DFT results

At the BEEF-vdW on rev-vdW-DF2 geometries level, an ordered monolayer of the silanetriol C6H8O3Si (O-H* + R-Si(OH)3 → O-Si(OH)2R* + H2O, R = phenyl) on hydroxylated rutile SnO2(110), with 4.7 terminal OH and 4.7 bridging OH per nm² (coverage 4.66 molecules nm⁻², 2 per surface cell) (remark: this kind of calculation missed its lab check; sensitive to the slab's thickness; such changes were mostly too negative; the silanes aren't cross-linked; includes a rearrangement of the surface; may be far off, as the layer closes the slab's gap) shows a WF shift vs. uncoated substrate (flat-band vacuum-level step) of -0.57 eV. At the rev-vdW-DF2 level, an ordered monolayer of the alkyne C10H18 (R-C≡CH → RCC* + ½ H2, R = octyl) on bare Ta(110) (4.35 molecules per nm², 1 per cell) (remark: this kind of calculation missed its lab check; such changes were mostly too negative) shows a work function shift ΔΦ on coating of -1.00 eV. According to optB88-vdW on rev-vdW-DF2 geometries, an ordered monolayer of the thiol C8H18S (R-SH → RS* + ½ H2, R = octyl) on bare Pd(111) substrate (coverage 3.81 molecules nm⁻², 1 per surface cell) (remark: this kind of calculation missed its lab check; r2SCAN+rVV10's magnetism here may be an artefact; such changes were mostly too negative; noisy by about 0.05 eV) has a work function shift ΔΦ on coating of -1.59 eV. According to BEEF-vdW on rev-vdW-DF2 geometries, an ordered monolayer of the alcohol C8H18O (R-OH → RO* + H*, R = octyl, H* on a surface anion) on unpassivated (010) face of β-Ga2O3 (coverage 1.46 molecules nm⁻², 1 per surface cell) (remark: this kind of calculation missed its lab check; such changes were mostly too negative; includes a rearrangement of the surface) has a WF shift vs. uncoated substrate (flat-band vacuum-level step) of -0.52 eV. According to BEEF-vdW on rev-vdW-DF2 geometries, an ordered monolayer of the phosphonic acid C4H11O3P (R-PO(OH)2 → RPO3H* + H*, R = butyl, H* on a surface anion) on pristine MgO(100) (coverage 3.79 molecules nm⁻², 1 per surface cell) (remark: this kind of calculation missed its lab check; such changes were mostly too negative) has a WF shift vs. uncoated substrate (flat-band vacuum-level step) of 1.11 eV. At the rev-vdW-DF2 level, an ordered monolayer of the phosphonic acid C6H7O3P (R-PO(OH)2 → RPO3* + H2, R = phenyl) on bare Ni(111) substrate (coverage 3.21 molecules nm⁻², 1 per surface cell) (remark: this kind of calculation missed its lab check; such changes were mostly too negative) shows a work function shift ΔΦ on coating of -1.28 eV. According to optB88-vdW on rev-vdW-DF2 geometries, an ordered monolayer of the carboxylic acid C19H38O2 (R-COOH → RCOO* + H*, R = octadecyl, H* on a surface anion) on adsorbate-free hexagonal-phase La2O3(0001) (coverage 2.99 molecules nm⁻², 2 per surface cell) (remark: this kind of calculation missed its lab check; such changes were mostly too negative; includes a rearrangement of the surface) has a WF shift vs. uncoated substrate (flat-band vacuum-level step) of -0.87 eV. According to r2SCAN+rVV10 on rev-vdW-DF2 geometries, an ordered monolayer of the thiol C6HF5S (R-SH → RS* + ½ H2, R = pentafluorophenyl) on bare W(110) (4.04 molecules per nm², 2 per cell) (remark: this kind of calculation missed its lab check; such changes were mostly too negative) has a work function shift ΔΦ on coating of -0.21 eV.